Calculated properties

1. Te (Pm-3m), +3% shear strain between [110] and [001]: r2SCAN+D3(BJ) (remark: doubtful: the differences between the cells may be largely numerical noise or rounding) density of states within about 0.2 eV of the Fermi energy 0.552 states/eV per atom
2. NbO2, sheet: PBEsol density of states within about 0.2 eV of the Fermi energy 0.749 states/eV per atom
3. TiNiSi4 (titanium nickel silicide) (Amm2): rSCAN density of states within about 0.2 eV of the Fermi energy 0.510 states/eV per atom
4. intermetallic Mg5Au (R32): LAK density of states within about 0.2 eV of the Fermi energy 0.264 states/eV per atom